Compound & Symmetry & Case & Method & Remark & Result \\
\hline
Cd$_{2}$ZnTe$_{3}$ (cadmium zinc telluride) & I$\bar{4}$m2, tetragonal & - & HSE06@PBE & - & computed maximum bandgap in the neighbourhood of the Fermi energy 1.670 eV; computed energy of the lowest unoccupied state relative to the highest occupied state 1.670 eV \\
Hf1 N8 Si5 & I$\bar{4}$, tetragonal & - & GFN1-xTB (tight binding) & - & computed maximum bandgap in the neighbourhood of the Fermi energy 2.037 eV; computed energy of the lowest unoccupied state relative to the highest occupied state 2.037 eV \\
antifluorite Li$_{2}$Se & - & arsenic replacing selenium, 1 out of 16 & r2SCAN meta-GGA & - & substitution energy 3.35 eV \\
CsCl-type TaMo & - & - & GGA-PBE & doubtful & DOS within ~0.4 eV of E$_{F}$ 0.664 states/eV per atom \\
V$_{2}$InC (vanadium indium carbide) & P6$_{3}$/mmc, hexagonal & chlorine replacing carbon, ε$_{biaxial}$ = +1.5%, strain plane (0001) in the ordered-cell basis, Cl doping level 12.5% & GGA-PBEsol & - & DOS within ~0.4 eV of E$_{F}$ 0.701 states/eV per atom \\
Sb1 Sc1 Se2 Te1 & R3m, rhombohedral & free-standing 2D crystal, 3L & PBE+D3(BJ) & - & avg. NN distance r$_{NN}$ 2.799 angstrom; z$_{max}$ − z$_{min}$ of the atomic positions 25.97 angstrom; avg. interlayer spacing 9.596 angstrom \\
FeAsTe3 & - & sheet & RPBE & - & largest on-site spin moment 0.764 μB \\
TaAg3 & I4/mmm & - & MACE-MPA-0 (machine-learned potential) & - & volume per atom 17.6 Å³/atom \\